cobalt disilicide (CoSi2) (space group Fm-3m, No. 225), He interstitial (He_i), under 1 bar of He, if no compound forms
functional: RPBE on rescaled r2SCAN geometries
remark: not checked against measurements
log10 of the equilibrium concentration of dissolved He in atoms per host atom at 100 °C: -35.9
log10 of the equilibrium concentration of dissolved He in atoms per host atom at 400 °C: -23.0
log10 of the equilibrium concentration of dissolved He in atoms per host atom at 800 °C: -17.1

purple plague (AuAl2) (space group Fm-3m, No. 225), He interstitial (He_i), under 1 bar of He, if no compound forms
functional: r2SCAN+rVV10 on rescaled r2SCAN geometries
remark: not checked against measurements
log10 of the equilibrium concentration of dissolved He in atoms per host atom at 100 °C: -21.4
log10 of the equilibrium concentration of dissolved He in atoms per host atom at 400 °C: -14.8
log10 of the equilibrium concentration of dissolved He in atoms per host atom at 800 °C: -11.8

nickel disilicide (NiSi2) (space group Fm-3m, No. 225), He interstitial (He_i), under 1 bar of He, if no compound forms
functional: r2SCAN+rVV10 on rescaled r2SCAN geometries
remark: not checked against measurements
log10 of the equilibrium concentration of dissolved He in atoms per host atom at 100 °C: -31.0
log10 of the equilibrium concentration of dissolved He in atoms per host atom at 400 °C: -20.3
log10 of the equilibrium concentration of dissolved He in atoms per host atom at 800 °C: -15.4